Computed values

When Ta<sub>5</sub>Si<sub>3</sub>N (10-10) (P6<sub>3</sub>/mcm) is calculated with r²SCAN, the workfunction is 4.80 eV. When the (110) surface plane of naldrettite (Pd<sub>2</sub>Sb) is calculated with r²SCAN, the workfunction is 4.55 eV. When YNiSi<sub>2</sub> (001) (Cmcm) (nonmagnetic calculation) is calculated with r²SCAN, the workfunction is 4.12 eV. We ran r²SCAN on ZrTa<sub>2</sub>N (001) (P4/nmm) and found that its workfunction is 2.89 eV.